Simulation summary

rhombohedral Br<sub>6</sub>MgSn (R-3) by DD-PBE0 → computed lowest direct bandgap 2.626 eV
monoclinic In<sub>2</sub>MgS<sub>2</sub>Se<sub>2</sub> (C2) by r²SCAN → shear modulus (VRH average) 16.88 GPa, E<sub>VRH</sub> 43.41 GPa, isotropic Poisson ratio (VRH) 0.286, longitudinal sound speed in the polycrystalline material 3.671 km/s, aggregate shear-wave velocity V<sub>S</sub> 2.010 km/s
tetragonal Cu<sub>9</sub>Mn<sub>2</sub>Sb (P4/mmm), pressurized to 3 GPa by PBEsol+DMFT → computed bandgap 0.0 eV
orthorhombic FePd<sub>4</sub>V (Cmmm) by MGGAC → DOS within ~0.4 eV of E<sub>F</sub> 0.717 states/eV per atom, spin polarisation in the vicinity of the Fermi level 23.43 %, maximum local spin moment 3.276 μB
tetragonal CoCr<sub>10</sub>Fe (I4/mmm) by r²SCAN (remark: doubtful) → ΔE<sub>f</sub> 0.2 eV per atom
cubic CaO<sub>8</sub>PbY<sub>4</sub> (F-43m) by PBEsol → ΔE<sub>f</sub> -3.1 eV per atom
SeO2 (Pmc21), -0.75% biaxial strain in the (100) plane by HSE06+D3 → photon energy at which the absorption coefficient reaches 10 μm⁻¹ 5.684 eV, optical reflectance for 589 nm light 9.990 %, real part of the complex refractive index at 589 nm 1.924, absorption index k at 589 nm 0.000, real part of the complex refractive index at 193 nm 2.432, absorption index k at 193 nm 0.902 [measured: unstrained SeO2 (P42/mbc): refractive index 1.76 (at 589 nm)]
CaCuFeGe2 (I-4m2), -2.4% biaxial strain in the (001) plane by optB88-vdW (remark: not the ground state) → DOS within ~0.2 eV of E<sub>F</sub> 0.739 states/eV per atom, spin polarisation in the vicinity of the Fermi level -24.61 %, maximum local spin moment 1.743 μB
orthorhombic GeSe<sub>2</sub> (Fdd2), under biaxial strain of -1.2% in the (100) plane by PET-OMat-S+D3(BJ) (machine-learned potential) → energy relative to the unstrained structure 1.100 meV per atom, mean biaxial stress (tension positive) -0.522 GPa
triclinic BaGeNa<sub>2</sub>SSe<sub>3</sub> (P1) by PET-OMAD-S (machine-learned potential) → B<sub>0</sub> 28 GPa
monoclinic BCl<sub>5</sub>H<sub>3</sub>NSiSn (P2<sub>1</sub>/m) by B3LYP → computed bandgap 6.6 eV
tetragonal Mo<sub>8</sub>Ti (I4/mmm) by HISS → mean atomic volume 15 Å³ per atom